Crystal & Symmetry & Functional & Result & observed \\
\hline
monoclinic Ag8 Sn3 & P2$_1$/m & DFT-r2SCAN & density 9.64 g/cm³; energy above competing phases 32 meV/atom; cohesive energy 2.94 eV/atom; states at Fermi level 0.25 per eV per atom & - \\
monoclinic Ba2 Mg1 O8 P2 & P2$_1$/c & DFT-r2SCAN & density 4.26 g/cm³; energy above competing phases 4 meV/atom; cohesive energy 5.77 eV/atom & - \\
monoclinic Al1 O4 W1 & C2/m & DFT-r2SCAN & density 7.69 g/cm³; energy above competing phases -16 meV/atom; cohesive energy 6.53 eV/atom & density 7.69 g/cm³ (single crystal) \\
CaCu4P3 & P4/mmm & DFT-r2SCAN & density 5.48 g/cm³; energy above competing phases -1 meV/atom; cohesive energy 3.95 eV/atom; states at Fermi level 0.27 per eV per atom & - \\